* AuLi2Br (Fm-3m): vdW-DF3-opt2 minimum optical phonon frequency ω_min at the Γ point (imaginary modes negative) 56.21 cm^-1
* Ag2ZnSnS4 (I-42m): PET-OMAD-S (machine-learned potential) atomic volume 22.3 Å^3/atom
* RhZr2Mg (P4mm): PET-OMAD-S (machine-learned potential) bulk elastic modulus 89 GPa
* NaEu4Ba (P4/mmm): GGA-PBEsol C13 10.70 GPa, C33 16.37 GPa, C44 14.23 GPa, highest spin magnetic moment among all atomic sites 7.395 Bohr magnetons, Poisson's ratio (Hill) 0.238, longitudinal wave velocity of the polycrystalline aggregate 2.147 km s⁻¹
* TaTiSi (P4/nmm): DFT-LDA DOS within ~0.2 eV of EF 0.555 states/eV per atom
* V2ZrC (Cmcm), lattice fixed to that of NbV2C: GGA-PBEsol electron-phonon resistivity at 300 K 27.5 μΩ-cm
* Ni4Mn3Co (P4/mmm): GGA-PBEsol (remark: not the ground state) mass density 9.074 g/cc, mean nearest-neighbour (NN) spacing 2.425 angstrom, a-axis lattice constant 2.425 angstrom, lattice parameter c 14.28 angstrom, ⟨d⟩ from the Mn site to its 12 NNs 2.459 angstrom
* Zn2MgF6 (P-31m): r2SCAN+D4 (remark: without LO-TO splitting) highest phonon wavenumber at q = 0 (without LO–TO splitting) 487 cm^-1
* Al3Ru4Mo (P4/mmm): r2SCAN+rVV10 DOS within ~0.2 eV of EF 0.339 states/eV per atom
* NbMoPd (P4/nmm), +2% biaxial strain in the (001) plane: r²SCAN a-axis lattice constant 3.305 angstrom, lattice parameter c 9.079 angstrom, mass density 9.890 g/cc, mean nearest-neighbour (NN) spacing 2.729 angstrom, minimum first-shell coordination distance d_min of Pd 2.708 angstrom, maximum distance from Pd to its first-shell neighbors 3.305 angstrom
* Zn2Cd3MgSe6 (P3m1): HSE average electron effective mass 0.14 mₑ
* Ag2InSb (R-3m): GGA-PBEsol bulk elastic modulus 71 GPa
* MoWSnS6 (Cm): HISS calculated band gap 1.08 eV
* B2PAs (P-4m2), at 12 GPa: GGA-PBEsol atomic volume 11.7 Å^3/atom
* Sc4S4TeSe (C2/m): HSE (remark: without LO-TO splitting) highest phonon wavenumber at q = 0 (without LO–TO splitting) 340 cm^-1
* CdInGaSe2Te2 (C2), +2.4% uniaxial strain along [001]: r²SCAN total (electronic + ionic) dielectric constant 10.8
* A15 IrMo3, pressurized to 5 GPa: HSE minimum optical phonon frequency ω_min at the Γ point (imaginary modes negative) 82.83 cm^-1
* SnMgNa2Se4 (I-4): PET-OMAD-S (machine-learned potential) (remark: doubtful: it relaxed to a cell whose proportions differ from the given one's by over 8%) formation energy -0.86 eV per atom
* Cu2Bi2O2SSe (P4mm): rVV10 modulus of rigidity (Hill average) 29.40 GPa, Young's modulus (Voigt–Reuss–Hill average) 78.22 GPa, C11 136.8 GPa, C12 56.83 GPa, C13 55.89 GPa
* L12 CoNi3 (Pm-3m), (001) in-plane biaxial strain of +1.6%: PET-OMat-S (machine-learned potential) minimum optical phonon frequency ω_min at the Γ point (imaginary modes negative) 182.2 cm^-1
* LaKO2 (P63/mmc): r2SCAN+D4 calculated minimum vertical band gap 4.288 eV
* Cd2Cs2SPo2 (C2/m), [001] axis strained uniaxially by +3%: r²SCAN (remark: without LO-TO splitting) highest phonon wavenumber at q = 0 (without LO–TO splitting) 311 cm^-1
* MgBeZn2S4 (P3m1): HSE calculated band gap 3.93 eV
* BaCuGe3 (I4mm): SevenNet-0 (machine-learned potential) modulus of rigidity (Hill average) 12.92 GPa, Young's modulus (Voigt–Reuss–Hill average) 35.74 GPa, C11 69.05 GPa, C12 50.11 GPa, C13 40.18 GPa, C33 62.25 GPa